| Crystal | Symmetry | Functional | E_form [eV atom⁻¹] |
|---|---|---|---|
| BaSrAs3 | Cmmm | r2SCAN+rVV10 | -1.01 |
| BaGa | R-3m | r2SCAN+rVV10 | -0.48 |
| KAg2RhF6 | R-3 | DFT-r2SCAN | -1.83 |
| YNb2Ga2 | I4/mmm | DFT-r2SCAN | -0.45 |